Computed values

We ran r2SCAN meta-GGA on an H atom (neighbours Ga at 1.59 Å (which has 3 O), Zn at 1.88 Å (4 O); nearest O at 2.59 and 2.79 Å) at an O vacancy holding one H (charge -1; as H on metal; the missing O was bonded to 1 In, 1 Ga and 1 Zn; nearest metals Ga at 1.8 Å, Zn at 2.1 Å, In at 2.6 Å, Zn at 2.7 Å and Zn at 3.3 Å) in amorphous InGaZnO₄ (a-InGaZnO₄) (remark: such values missed their lab check, which had only other elements; a learned potential made the glass; it may ionize in a larger cell; metals trap two of the electrons, and in HSE06 such forms are almost never as stable as charge +1; includes a lasting rearrangement of the glass) and found that its electric quadrupole coupling constant C_Q of the ²H nucleus is 0.074 MHz and its EFG tensor asymmetry is 0.26.